Within rVV10, WTiSeTe3 (P3m1) is found to have a density of states within about 0.2 eV of the Fermi energy of 0.345 states/eV per atom.